Task: estimate the DFT (r2SCAN) result for LiH₂PO₄ (lithium dihydrogen phosphate) [Pna2₁, orthorhombic].
Answer: ε_∞ 2.24, lattice contribution to the static dielectric constant 2.48, refraction index 1.50, birefringence Δn 0.017, below-bandgap Fresnel reflectance 0.039 and electronic dipole polarizability 5.68 Å³ per formula unit

Task: estimate the r²SCAN and r²SCAN+rVV10 result for RbLaSe₂ [R3̄m, rhombohedral].
Answer: ε_∞ 4.77, lattice contribution to the static dielectric constant 6.54, refraction index 2.18, birefringence Δn 0.269, below-bandgap Fresnel reflectance 0.138 and electronic dipole polarizability 17.9 Å³ per formula unit

Task: estimate the DFT (r2SCAN) result for Ti3Sn7O20 [Cmmm].
Answer: ε_∞ 4.79, lattice contribution to the static dielectric constant 17.0, refraction index 2.19, birefringence Δn 0.146, below-bandgap Fresnel reflectance 0.139 and electronic dipole polarizability 46.4 Å³ per formula unit

Q: What does hybrid DFT (HSE06) give for GaTa(PO₄)₂(SO₄) [Cc, monoclinic]?
A: The ε_∞ is 2.77, the refraction index is 1.66, the birefringence Δn is 0.033, the below-bandgap Fresnel reflectance is 0.062 and the electronic dipole polarizability is 20.3 Å³ per formula unit.

Q: What does DFT (r2SCAN) give for ZnInGaSe₂S₂ [P1, triclinic]?
A: The ε_∞ is 6.03, the lattice contribution to the static dielectric constant is 3.37, the refraction index is 2.45, the birefringence Δn is 0.034, the below-bandgap Fresnel reflectance is 0.177 and the electronic dipole polarizability is 25.6 Å³ per formula unit.

Task: estimate the hybrid DFT (HSE06) result for Na₂(NH₃)₃BC₃N₃ [Cmc2₁, orthorhombic].
Answer: ε_∞ 2.51, refraction index 1.58, birefringence Δn 0.084, below-bandgap Fresnel reflectance 0.051 and electronic dipole polarizability 18.5 Å³ per formula unit

Task: estimate the hybrid DFT (HSE06) result for zinc-blende magnesium selenide.
Answer: ε_∞ 4.25, refraction index 2.06, birefringence Δn 0.000, below-bandgap Fresnel reflectance 0.120 and electronic dipole polarizability 6.47 Å³ per formula unit
Experiment gives MgSe (phase not stated) a refractive index of 2.42 (at 589 nm). Experiment gives MgSe (rock-salt, Fm-3m) an electronic permittivity of 5.95.

Task: estimate the DFT (r2SCAN) result for Bi6TiO8(PO4)2 [C2].
Answer: ε_∞ 4.94, lattice contribution to the static dielectric constant 31.8, refraction index 2.22, birefringence Δn 0.086, below-bandgap Fresnel reflectance 0.144 and electronic dipole polarizability 46.8 Å³ per formula unit

Q: What does hybrid DFT (HSE06) give for CuZn(OH)3Cl [P21/m]?
A: The ε_∞ is 3.02, the refraction index is 1.74, the birefringence Δn is 0.042, the below-bandgap Fresnel reflectance is 0.073 and the electronic dipole polarizability is 9.40 Å³ per formula unit.

Q: What does r²SCAN+U and HSE06 give for CrTa₂O₅N [Pmn2₁, orthorhombic]?
A: The ε_∞ is 5.61, the lattice contribution to the static dielectric constant is 27.2, the refraction index is 2.37, the birefringence Δn is 0.277, the below-bandgap Fresnel reflectance is 0.165 and the electronic dipole polarizability is 14.6 Å³ per formula unit.

Task: estimate the DFT (r2SCAN) result for Cu₃VTe₃S [R3m, rhombohedral].
Answer: ε_∞ 9.48, lattice contribution to the static dielectric constant 0.57, refraction index 3.08, birefringence Δn 0.151, below-bandgap Fresnel reflectance 0.260 and electronic dipole polarizability 34.0 Å³ per formula unit

Task: estimate the DFT (r2SCAN) result for Ag2HPO4 [P3112] (remark: has imaginary modes).
Answer: ε_∞ 3.50, refraction index 1.87, birefringence Δn 0.008, below-bandgap Fresnel reflectance 0.092, electronic dipole polarizability 10.8 Å³ per formula unit and ω_LO,max 1377 cm^-1
In the lab, Ag2HPO4 (phase not stated) shows a refractive index of 1.7983 (at 589 nm, least principal value).

Task: estimate the hybrid DFT (HSE06) result for CaGe₂F₆ [C2/c, monoclinic].
Answer: ε_∞ 2.14, refraction index 1.46, birefringence Δn 0.069, below-bandgap Fresnel reflectance 0.035 and electronic dipole polarizability 11.7 Å³ per formula unit

Task: estimate the r²SCAN+U and HSE06 result for K₃CrO₄ (potassium hypochromate) [Fmm2, orthorhombic].
Answer: ε_∞ 2.73, lattice contribution to the static dielectric constant 5.72, refraction index 1.65, birefringence Δn 0.024, below-bandgap Fresnel reflectance 0.060 and electronic dipole polarizability 12.0 Å³ per formula unit

Task: estimate the DFT (r2SCAN) result for LaV₃O₉ [P2₁/m, monoclinic].
Answer: ε_∞ 4.30, lattice contribution to the static dielectric constant 9.65, refraction index 2.07, birefringence Δn 0.164, below-bandgap Fresnel reflectance 0.122 and electronic dipole polarizability 21.6 Å³ per formula unit

Q: What does r²SCAN+U and PBEsol+U give for V3S5 [P1]?
A: The ε_∞ is 29.4, the lattice contribution to the static dielectric constant is 7.97, the refraction index is 5.42, the birefringence Δn is 2.932, the below-bandgap Fresnel reflectance is 0.474 and the electronic dipole polarizability is 31.0 Å³ per formula unit.

Q: What does DFT (r2SCAN) give for Li₄Be₃(PO₄)₃Br sodalite?
A: The ε_∞ is 2.47, the lattice contribution to the static dielectric constant is 2.61, the refraction index is 1.57, the birefringence Δn is 0.000, the below-bandgap Fresnel reflectance is 0.049 and the electronic dipole polarizability is 20.6 Å³ per formula unit.

Task: estimate the hybrid DFT (HSE06) result for Ca₄LaO(BO₃)₃ (lanthanum calcium oxyborate) [Cm, monoclinic].
Answer: ε_∞ 2.91, refraction index 1.71, birefringence Δn 0.033, below-bandgap Fresnel reflectance 0.068 and electronic dipole polarizability 21.6 Å³ per formula unit

Q: What does r²SCAN and HSE06 give for rhombohedral europium oxyfluoride?
A: The ε_∞ is 3.32, the lattice contribution to the static dielectric constant is 7.85, the refraction index is 1.82, the birefringence Δn is 0.062, the below-bandgap Fresnel reflectance is 0.085 and the electronic dipole polarizability is 4.39 Å³ per formula unit.

Q: What does DFT (r2SCAN) give for ThNiSn [F-43m]?
A: The ε_∞ is 25.6, the lattice contribution to the static dielectric constant is 4.96, the refraction index is 5.06, the birefringence Δn is 0.000, the below-bandgap Fresnel reflectance is 0.449 and the electronic dipole polarizability is 15.0 Å³ per formula unit.

Task: estimate the hybrid DFT (HSE06) result for TlAlF₄ (thallium tetrafluoroaluminate) [C2/c, monoclinic].
Answer: ε_∞ 2.69, refraction index 1.64, birefringence Δn 0.108, below-bandgap Fresnel reflectance 0.059 and electronic dipole polarizability 7.04 Å³ per formula unit

Task: estimate the r²SCAN and r²SCAN+rVV10 result for TeSeO [P21/m] (remark: has imaginary modes).
Answer: ε_∞ 9.84, refraction index 3.14, birefringence Δn 1.334, below-bandgap Fresnel reflectance 0.267, electronic dipole polarizability 11.0 Å³ per formula unit and ω_LO,max 676 cm^-1

Q: What does hybrid DFT (HSE06) give for Al₂SbAs [P4̄m2, tetragonal]?
A: The ε_∞ is 9.21, the refraction index is 3.03, the birefringence Δn is 0.030, the below-bandgap Fresnel reflectance is 0.254 and the electronic dipole polarizability is 18.1 Å³ per formula unit.

Task: estimate the DFT (r2SCAN) result for LaY15O24 [C2].
Answer: ε_∞ 3.77, lattice contribution to the static dielectric constant 9.33, refraction index 1.94, birefringence Δn 0.003, below-bandgap Fresnel reflectance 0.103 and electronic dipole polarizability 69.4 Å³ per formula unit